At the r²SCAN+rVV10 level, a free-standing (100) film of 6 cation layers cut from polar orthorhombic (Pca21) ZrO2 (polar axis c, 1×2 cell, bare, doped with 2 Lu for Zr and 1 O vacancy per 51 Å² cell, dopants in the outermost cation layer) (remark: not checked against measurements; the doped film is only metastable) shows a ⟨ECoN⟩ of Lu of 4.15, an average nearest-neighbor bond length of Lu of 2.078 angstrom, an average Bader charge of Lu of 2.05 e, a minimum Lu–Lu separation of 3.77 angstrom, a minimum distance between Lu and the oxygen vacancy of 2.34 angstrom and a mean change in the vectors of bonds distant from the dopant sites of 0.01 angstrom.